First-principles data

Task: estimate the CCSD(T)//ωB97X-D3(BJ) result for dissociative electron attachment to gas-phase AlH(NCO) forming NCO⁻ and AlH (remark: not checked against measurements).
Answer: thermodynamic energy threshold E$_{thr}$ at 0 K 0.20 eV

Task: estimate the PBE0-D3(BJ)//ωB97X-D3(BJ) result for the gas-phase dissociative ionization e⁻ + CH2tBu → Me2C=CH2 + CH3⁺ + 2 e⁻ (parent molecule: neopentyl radical) (remark: not checked against measurements).
Answer: thermodynamic energy threshold E$_{thr}$ at 0 K 10.92 eV

Q: What does ωB97M-V//ωB97X-D3(BJ) give for the gas-phase dissociative electron attachment e⁻ + AsCl2(NHMe) → AsCl(NHMe) + Cl⁻ (remark: not checked against measurements)?
A: The thermodynamic energy threshold E$_{thr}$ at 0 K is -0.25 eV.

Task: estimate the B2GP-PLYP-D3(BJ)//ωB97X-D3(BJ) result for the gas-phase dissociative ionization e⁻ + SiCl(NH2)2 → SiCl(NH2)⁺ + NH2 + 2 e⁻ (remark: not checked against measurements).
Answer: thermodynamic energy threshold E$_{thr}$ at 0 K 11.39 eV

Task: estimate the PBE0-D3(BJ)//ωB97X-D3(BJ) result for the gas-phase electron–SeCl$_{3}$ collision process yielding the SeCl$_{2}$⁺ fragment ion, a neutral Cl atom and 2 free electrons (remark: not checked against measurements).
Answer: thermodynamic energy threshold E$_{thr}$ at 0 K 10.42 eV

Q: What does B2GP-PLYP-D3(BJ)//ωB97X-D3(BJ) give for the gas-phase dissociative electron attachment e⁻ + AlMe3(SMe2) → AlMe3⁻ + Me2S (remark: not checked against measurements)?
A: The thermodynamic energy threshold E$_{thr}$ at 0 K is 0.86 eV.

Q: What does CCSD(T)//ωB97X-D3(BJ) give for the gas-phase electron-impact dissociative ionization GeH$_{2}$(SiH$_{3}$) + e⁻ → H⁺ + GeH(SiH$_{3}$) + 2e⁻ (remark: not checked against measurements)?
A: The thermodynamic energy threshold E$_{thr}$ at 0 K is 16.18 eV.

Q: What does r²SCAN-D4//ωB97X-D3(BJ) give for the gas-phase dissociative ionization e⁻ + CF2=C=CF2 → C3F3 + F⁺ + 2 e⁻ (parent molecule: tetrafluoroallene)?
A: The thermodynamic energy threshold E$_{thr}$ at 0 K is 22.46 eV.

Task: estimate the r²SCAN-D4//ωB97X-D3(BJ) result for dissociative ionization of gaseous VS by electron impact to form V⁺ + S + 2 e⁻ (remark: not checked against measurements).
Answer: thermodynamic energy threshold E$_{thr}$ at 0 K 11.53 eV

Q: What does ωB97M-V//ωB97X-D3(BJ) give for the gas-phase ion-pair formation e⁻ + ZrCl3(SMe) → ZrCl3⁺ + SMe⁻ + e⁻ (remark: not checked against measurements)?
A: The thermodynamic energy threshold E$_{thr}$ at 0 K is 9.60 eV.

Q: What does B2GP-PLYP-D3(BJ)//ωB97X-D3(BJ) give for the gas-phase dissociative ionization e⁻ + SnMe3(NH2) → SnMe2(NH2)⁺ + CH3 + 2 e⁻ (remark: not checked against measurements)?
A: The thermodynamic energy threshold E$_{thr}$ at 0 K is 8.95 eV.

Q: What does CCSD(T)//ωB97X-D3(BJ) give for the gas-phase dissociative ionization e⁻ + C2H5Br → CH2BrCH2⁺ (rearranged) + H + 2 e⁻ (parent molecule: bromoethane)?
A: The thermodynamic energy threshold E$_{thr}$ at 0 K is 11.84 eV.

Task: estimate the B2GP-PLYP-D3(BJ)//ωB97X-D3(BJ) result for electron-attachment-induced PH$_{3}$ loss from gas-phase BCl$_{3}$(PH$_{3}$) giving BCl$_{3}$⁻ (remark: not checked against measurements).
Answer: thermodynamic energy threshold E$_{thr}$ at 0 K -0.20 eV

Q: What does B2GP-PLYP-D3(BJ)//ωB97X-D3(BJ) give for the gas-phase dissociative ionization e⁻ + Fe(C2H4)(CO)3 → Fe(CO)3⁺ + C2H4 + 2 e⁻ (remark: not checked against measurements; a ground state's spin is unsure; spin-contaminated)?
A: The thermodynamic energy threshold E$_{thr}$ at 0 K is 8.16 eV.

Task: estimate the r²SCAN-D4//ωB97X-D3(BJ) result for the gas-phase dissociative electron attachment e⁻ + ZnH(hmds) → ZnH + hmds⁻ (hmds: bis(trimethylsilyl)amido) (remark: not checked against measurements).
Answer: thermodynamic energy threshold E$_{thr}$ at 0 K 1.39 eV

Q: What does CCSD(T)//ωB97X-D3(BJ) give for Br⁻ production by DEA to gas-phase GeHBr with GeH as the neutral fragment (remark: not checked against measurements)?
A: The thermodynamic energy threshold E$_{thr}$ at 0 K is 0.13 eV.

Q: What does r²SCAN-D4//ωB97X-D3(BJ) give for the dissociative attachment of a free electron to SiClBr$_{3}$ (gas phase, products SiBr$_{3}$⁻ and Cl) (remark: not checked against measurements)?
A: The thermodynamic energy threshold E$_{thr}$ at 0 K is 1.45 eV.

Task: estimate the PBE0-D3(BJ)//ωB97X-D3(BJ) result for the gas-phase dissociative electron attachment e⁻ + GeClBr → GeBr⁻ + Cl (remark: not checked against measurements).
Answer: thermodynamic energy threshold E$_{thr}$ at 0 K 2.62 eV

Task: estimate the B2GP-PLYP-D3(BJ)//ωB97X-D3(BJ) result for the gas-phase electron-impact dissociative ionization W(CO)$_{2}$(PH$_{3}$) + e⁻ → CO⁺ + W(CO)(PH$_{3}$) + 2e⁻ (remark: not checked against measurements).
Answer: thermodynamic energy threshold E$_{thr}$ at 0 K 17.09 eV

Task: estimate the CCSD(T)//ωB97X-D3(BJ) result for the gas-phase electron-impact dissociative ionization ZrF$_{2}$(OH)$_{2}$ + e⁻ → OH⁺ + ZrF$_{2}$(OH) + 2e⁻ (remark: not checked against measurements).
Answer: thermodynamic energy threshold E$_{thr}$ at 0 K 18.46 eV

Q: What does CCSD(T)//ωB97X-D3(BJ) give for the gas-phase ion-pair formation e⁻ + CClBr2 → CBr2⁺ + Cl⁻ + e⁻ (remark: not checked against measurements)?
A: The thermodynamic energy threshold E$_{thr}$ at 0 K is 8.17 eV.

Q: What does ωB97M-V//ωB97X-D3(BJ) give for the gas-phase ion-pair formation e⁻ + Cu(CNMe) → Cu⁺ + CNMe⁻ (as loosely held pieces) + e⁻ (CNMe: methyl isocyanide) (remark: not checked against measurements)?
A: The thermodynamic energy threshold E$_{thr}$ at 0 K is 8.59 eV.

Task: estimate the CCSD(T)//ωB97X-D3(BJ) result for the gas-phase dissociative electron attachment e⁻ + AlCl(NEtMe) → Al(NEtMe) + Cl⁻ (remark: not checked against measurements).
Answer: thermodynamic energy threshold E$_{thr}$ at 0 K -0.23 eV

Q: What does PBE0-D3(BJ)//ωB97X-D3(BJ) give for the gas-phase dissociative electron attachment e⁻ + TiCp(NH2)3 → Ti(NH2)3⁻ + Cp (remark: not checked against measurements; a ground state's spin is unsure)?
A: The thermodynamic energy threshold E$_{thr}$ at 0 K is 3.42 eV.

Q: What does B2GP-PLYP-D3(BJ)//ωB97X-D3(BJ) give for the gas-phase DI process e⁻ + LaCl$_{3}$(C$_{2}$H$_{4}$) → 2e⁻ + LaCl$_{3}$⁺ + C$_{2}$H$_{4}$ (remark: not checked against measurements)?
A: The thermodynamic energy threshold E$_{thr}$ at 0 K is 10.86 eV.

Q: What does PBE0-D3(BJ)//ωB97X-D3(BJ) give for dissociative electron attachment to gas-phase RuO$_{2}$(OH) forming OH⁻ and RuO$_{2}$ (remark: not checked against measurements)?
A: The thermodynamic energy threshold E$_{thr}$ at 0 K is 1.68 eV.

Task: estimate the CCSD(T)//ωB97X-D3(BJ) result for H⁻ production by DEA to gas-phase PH(CF$_{3}$) with P(CF$_{3}$) as the neutral fragment (remark: not checked against measurements).
Answer: thermodynamic energy threshold E$_{thr}$ at 0 K 2.53 eV

Task: estimate the B2GP-PLYP-D3(BJ)//ωB97X-D3(BJ) result for the gas-phase electron-impact dissociative ionization RuOI + e⁻ → I⁺ + RuO + 2e⁻ (remark: not checked against measurements; includes a large, rough spin-orbit shift; a ground state's spin is unsure).
Answer: thermodynamic energy threshold E$_{thr}$ at 0 K 12.84 eV

Q: What does PBE0-D3(BJ)//ωB97X-D3(BJ) give for the gas-phase ion-pair formation e⁻ + Ga(allyl)3 → Ga(allyl)2⁺ + allyl⁻ + e⁻ (remark: not checked against measurements)?
A: The thermodynamic energy threshold E$_{thr}$ at 0 K is 7.86 eV.

Task: estimate the CCSD(T)//ωB97X-D3(BJ) result for the gas-phase electron-impact dissociative ionization CdCl$_{2}$ + e⁻ → Cl⁺ + CdCl + 2e⁻ (remark: not checked against measurements).
Answer: thermodynamic energy threshold E$_{thr}$ at 0 K 16.77 eV

Task: estimate the r²SCAN-D4//ωB97X-D3(BJ) result for the gas-phase dissociative ionization e⁻ + NiCpH → NiCp + H⁺ + 2 e⁻ (remark: not checked against measurements).
Answer: thermodynamic energy threshold E$_{thr}$ at 0 K 16.74 eV

Q: What does CCSD(T)//ωB97X-D3(BJ) give for the gas-phase electron-impact dissociative ionization BH$_{2}$(NCO) + e⁻ → H⁺ + BH(NCO) + 2e⁻ (remark: not checked against measurements)?
A: The thermodynamic energy threshold E$_{thr}$ at 0 K is 17.97 eV.